Simulation summary

As2LiSn2 (space group P-3m1, #164) was studied in r²SCAN, where its net magnetic moment μ equals 0.00 μB per atom.
Within r²SCAN+rVV10, ScSn2NbO6 (space group Pc) is found to have an atomic volume of 13.8 Å³/atom.